r2SCAN on HSE06 geometries gives O on P's site next to a vacancy of Ga in zinc-blende GaP (F-43m) (charge 0, spin 1, about C3v symmetry, nucleus: P with 4 Ga at 2.36 to 2.39 Å, 3.93 Å from the atom with the most spin, mean of 6 alike) (remark: the isotropic part lacks core polarization) an isotropic ³¹P hyperfine coupling a of 18.0 MHz and an axial ³¹P hyperfine coupling b (A∥ = a + 2b) of 8.19 MHz.